First-principles data

formula & symmetry & system & theory & remark & result \\
\hline
Sr$_3$MoN$_4$ & C2/c & (100) slab, N-terminated, with N and Sr beneath, from the bulk band edges & DFT-r2SCAN & - & EA 2.10 eV \\
L10 NiCu & P4/mmm & dilute Si solute & DFT-r2SCAN & it replaces Cu & dissolution energy at saturation -0.07 eV; solute relaxation volume -0.9 Å³ per solute atom \\
Zn$_2$Ge$_3$O$_8$ & P4$_3$32 & (210) slab, terminated by O (out of 4 O), with O, a half-occupied layer of Zn, Ge$_2$O$_3$, 3 O (out of 4 O) and 2 Zn beneath, from the bulk band edges & DFT-HSE06 & - & VBM depth below vacuum 9.00 eV \\
BaAl4S7 & Pmn21 & (010) surface, ending in Ba (out of BaS3) over 3 S (out of BaS3) and 2 Al & DFT-r2SCAN & - & surface energy γ 0.72 J/m^2 \\